First-principles data

| Crystal | Symmetry | System | Functional | Remark | Average Fermi velocity [×10⁵ m/s] |
|---|---|---|---|---|---|
| Pt₅SbSi | No. 123 | r2SCAN-optimized geometry | PBEsol | - | 4.11 |
| AgLi₂Sn | No. 225 | r2SCAN-optimized geometry | PBEsol | the lattice has imaginary phonons at 295 K in one or more functionals | 10.7 |
| B₅Ca₂Os₃ | No. 5 | crystal structure from r²SCAN, cell edges b, c, a in order of increasing length | PBEsol | - | 3.32 |
| B₂C₂Y | No. 127 | r2SCAN-optimized geometry | PBEsol | - | 7.99 |
| AuInLu | No. 189 | r2SCAN-optimized geometry | LAK | - | 7.07 |
| pyrite-type RhSe₂ | - | r2SCAN-optimized geometry | PBEsol | - | 4.17 |
| LuGe2 | Cmcm | r2SCAN structure, axes c < a < b | PBEsol | - | 8.37 |
| HgK | No. 2 | r2SCAN-relaxed structure, a < b < c | HSE06 | - | 6.18 |
| AgIn₃Zr₅ | No. 193 | r2SCAN-optimized geometry | r2SCAN+SOC | - | 2.91 |
| Ge₂LaRh | No. 63 | r2SCAN-relaxed structure, c < a < b | HSE06 | - | 7.76 |
| B₂IrMo₂ | No. 58 | r2SCAN-relaxed structure, c < a < b | HSE06 | - | 4.27 |
| half-Heusler AuBiCa | - | r2SCAN-optimized geometry | PBEsol | without dispersion, so weakly bound layers or chains may lie too far apart | 6.65 |
| PbSr | No. 63 | r2SCAN-relaxed structure, c < a < b | r2SCAN+SOC | - | 5.53 |
| Nb₅Se₄ | No. 87 | r2SCAN-optimized geometry | r2SCAN | - | 4.11 |
| Cu₂InY₂ | No. 127 | r2SCAN-optimized geometry | LAK | - | 4.29 |
| La3In4Ge | I4/mcm | r2SCAN structure | LAK | - | 3.24 |
| BNbNi | No. 63 | r2SCAN-relaxed structure, c < a < b | r2SCAN | - | 3.78 |
| Ge₂NiY | No. 63 | r2SCAN-relaxed structure, a < c < b | HSE06 | - | 7.66 |
| MgNi₂P | No. 62 | r²SCAN geometry, cell setting with c < b < a | LAK | - | 3.20 |
| BaGa₄ | No. 139 | r2SCAN-optimized geometry | PBEsol | - | 8.60 |
| TeTl | No. 140 | r2SCAN-optimized geometry | r2SCAN | without dispersion, so weakly bound layers or chains may lie too far apart | 5.48 |
| La4B2CI5 | C2/m | r2SCAN structure, axes b < c < a | r2SCAN | without dispersion, so weakly bound layers or chains may lie too far apart | 5.33 |
| B₂CaRh₃ | No. 191 | r2SCAN-optimized geometry | PBEsol | - | 6.34 |
| AsBaCu | No. 194 | r2SCAN-optimized geometry | LAK | without dispersion, so weakly bound layers or chains may lie too far apart; its Fermi surface is small, so slight doping could change this greatly; it has a gap, or nearly one, in some functional, so may be no metal | 3.04 |
| LaRu4B4 | P42/n | r2SCAN structure | r2SCAN+SOC | - | 1.94 |
| Zr2NiP | P21/m | r2SCAN structure, axes b < a < c | PBEsol | - | 3.27 |
| anyuiite (AuPb₂) | - | r2SCAN-optimized geometry | HSE06 | - | 11.2 |
| Nb₅P₄Pd₄ | No. 87 | r2SCAN-optimized geometry | HSE06 | - | 3.98 |
| Hg₂Sn₂Sr | No. 12 | crystal structure from r²SCAN, cell edges b, c, a in order of increasing length | HSE06 | - | 7.78 |
| CdNa₂Sn | No. 194 | r2SCAN-optimized geometry | PBEsol | its Fermi surface is small, so slight doping could change this greatly | 4.31 |
| rock-salt SnSb | Fm-3m | r2SCAN structure | PBEsol | without dispersion, so weakly bound layers or chains may lie too far apart | 14.2 |
| CsCl-type LaZn | No. 221 | r2SCAN-optimized geometry | r2SCAN+SOC | the lattice has imaginary phonons at 295 K in one or more functionals | 5.54 |